Simulation summary

crystal	symmetry	system	functional	remark	result
NiCu<sub>5</sub> intermetallic	C2/m	(010) surface, 5.4-Å-thick slab	r2SCAN meta-GGA	doubtful	density of electronic states g(E) within roughly 0.2 eV on either side of the Fermi level 0.392 states/eV per atom
B<sub>4</sub>N<sub>2</sub>AsP	P1	C-on-N substitution (site 1 of 2), 12.5% C-doped	DFT (PBEsol)	-	density of electronic states g(E) within roughly 0.4 eV on either side of the Fermi level 0.108 states/eV per atom
Ge<sub>5</sub>Si<sub>7</sub>	P3m1	neutral Ge vacancy (site 1 of 5), 36-atom supercell, Si-rich conditions	DFT (PBE)	doubtful: it includes the strain energy of another functional's geometry	defect formation energy 2.12 eV
AlGaMgO<sub>4</sub> (aluminum gallium magnesium oxide)	Imma	-	r²SCAN+rVV10	-	E<sub>f</sub> -2.86 eV atom⁻¹